DFT results

H-terminated Si0.5Ge0.5(100)-(2×1), one H per dimer atom, with added O at 1.6 nm⁻², recoil ejection of SiO2 from the surface, kick along the outward normal to the group SiO2 as a whole with ligands that it shared with its neighbours, which has 1 Si-Si, 1 Si-Ge and 2 O-Si bonds to the surface and whose Si lies 2.70 Å below the highest atom, 1.22 nm² cell at 0 K; r2SCAN molecular dynamics (remark: not checked against measurements); estimated outward translational kinetic energy of emitted SiO far from the surface, given a recoil of 13.35 eV 0.30 eV; estimated outward translational kinetic energy of emitted SiO far from the surface, given a recoil of 14.08 eV 1.56 eV; estimated outward translational kinetic energy of emitted SiO far from the surface, given a recoil of 16.57 eV 3.52 eV